Nb (Im-3m), self-supporting film (orientation (110), thickness 3.05 nm), thickness of 13 atomic planes
functional: r2SCAN meta-GGA
remark: not checked against measurements
energy per atom relative to the bulk crystal at 0 K: 0.164 eV atom⁻¹
surface excess energy based on nominal area at 0 K: 2.20 J/m2